{"formula": "MgZnO2, Pmc2₁ phase, with 6.25% of Mg replaced by Ta (1.3 × 10^21 cm^-3)", "case": "ordered alloy, periodic array of neutral dopants, at the undoped r2SCAN lattice, site symmetry 1, no spin-orbit coupling", "xc": "LAK on r2SCAN geometries", "remark": "not checked against measurements; another form is close in energy, and other methods may prefer it", "calculated average position of the impurity-derived gap band with respect to the valence band top [eV]": 2.22, "calculated E_min − E_VBM for the impurity band in the gap [eV]": 1.97, "calculated upper edge of the in-gap impurity band relative to the VBM [eV]": 2.27, "in-gap impurity band (IB) occupancy [%]": 100, "Ta contribution to the impurity band in the band gap [%]": 30, "contribution of the atoms neighboring Ta to the in-gap impurity band [%]": 16}
{"formula": "In2O3 (Ia-3) with S on 2.08% of the O sites (9.5×10²⁰ cm⁻³)", "case": "periodic array of neutral dopants, at the undoped r2SCAN lattice, no spin-orbit coupling", "xc": "LAK on r2SCAN geometries", "remark": "not checked against measurements", "calculated average position of the impurity-derived gap band with respect to the valence band top [eV]": 0.32, "calculated E_min − E_VBM for the impurity band in the gap [eV]": 0.21, "calculated upper edge of the in-gap impurity band relative to the VBM [eV]": 0.43, "in-gap impurity band (IB) occupancy [%]": 100, "S contribution to the impurity band in the band gap [%]": 22, "contribution of the atoms neighboring S to the in-gap impurity band [%]": 7}